Computed values

Crystal	Space group	Functional	Result
trigonal gallium molybdenum selenide (Ga<sub>3</sub>Mo<sub>4</sub>Se<sub>11</sub>)	P321, No. 150	r2SCAN+rVV10	density ρ 5.97 g/cm³; ΔE vs. competing phases 9 meV atom⁻¹; cohesive energy of the solid 4.21 eV per atom
monoclinic ScGaTi<sub>2</sub>TaSbO<sub>12</sub>(110) slab	Cm, No. 8	DFT (r2SCAN)	surface energy σ 1.1 J/m2